Simulation summary

halite-structure MgO with 2 Nb plus 6 Li on the Mg sublattice, 16 formula units per cell, lowest arrangement found, stress-free, space group Fmmm, pseudocubic axes a ≤ b ≤ c / PBEsol on r2SCAN+rVV10 geometries (remark: not checked against measurements) / ⟨Z*aa⟩ of Mg: 1.99 e / average Born effective charge of Mg along the b axis: 2.09 e / site-averaged BEC of Mg along c: 2.09 e / ⟨Z*aa⟩ of Li: 1.17 e / average Born effective charge of Li along the b axis: 1.06 e / site-averaged BEC of Li along c: 1.06 e